Calculated properties

compound; case; functional; remark; stable charge state with the Fermi level at the VBM of monoclinic HfO2 [e]; charge state of lowest formation energy, Fermi level at the CBM of monoclinic HfO2 [e]
an O vacancy with added N near the interface of monoclinic HfO2(001) on amorphous SiO2; 0.2 Å into the monoclinic HfO2 from interface 1; TASK; "one site in one model; shallow levels aren't counted; includes a wider rearrangement of the stack"; 3; -1